Calculated properties

[LDA] pyrite-type iridium dioxide, phosphorus substitutional on oxygen, sublattice concentration 1/16: N(E) within ~0.4 eV of E_F = 0.593 states/eV per atom
[r²SCAN] chalcopyrite AgInSe2 (I-42d), Bi substituting for Ag, 1 in 8 (remark: doubtful: two programs disagree under PBEsol): c-axis length = 11.77 Å